Computed values

formula	symmetry	functional	result
wurtzite-derived Zn<sub>2</sub>PN<sub>3</sub>	-	r²SCAN	mass density 5.40 g/cm^3; formation energy with respect to competing phases -202 meV/atom; cohesive energy (E<sub>coh</sub>) 4.00 eV per atom
Ca<sub>2</sub>BiCl	R-3m, #166	r2SCAN+rVV10	bulk modulus K 28 GPa